r²SCAN predicts that a (010) slab of ZrHfO₄ [Pmmn] (thickness t = 5.4 Å) has an avg. NN distance rNN of 2.063 Å, a slab thickness between the outermost nuclei of 3.802 Å and a shortest nearest-neighbor distance of 2.022 Å.

PBEsol gives the (110) surface of cubic K3Sb [Fm-3m] (8.9 Å film) an avg. NN distance rNN of 3.470 Å, a slab thickness between the outermost nuclei of 6.737 Å and a shortest nearest-neighbor distance of 3.360 Å.

PBEsol predicts that the (001) surface of Mg4Sb2O [I4/mmm] (7.2 Å film) has an avg. NN distance rNN of 2.419 Å, a slab thickness between the outermost nuclei of 4.455 Å and a shortest nearest-neighbor distance of 2.157 Å.

PBE gives the (001) surface of MoAl12 [Im-3] (3.8 Å film) an avg. NN distance rNN of 2.698 Å, a slab thickness between the outermost nuclei of 2.741 Å and a shortest nearest-neighbor distance of 2.678 Å.